Simulation summary

amorphous 3:2:1 indium-gallium-zinc oxide, In atom (bonded to 6 O; 3.88 Å from the defect) at interstitial H (charge -1; as H on metal; nearest metals Ga at 1.6 Å, In at 2.3 Å, Zn at 2.7 Å, In at 2.8 Å and In at 3.3 Å) by r2SCAN (remark: not checked against measurements; a learned potential made the glass; usually not the lowest form at this charge; without the cell's charged background, about 0.2 eV higher per unit of positive charge; with the core hole its sign may differ) => In 1s binding energy shift without final-state effects, relative to the In average in the defect-free film 0.29 eV, In 1s BE shift (initial state only, same atom, defective minus pristine) -0.02 eV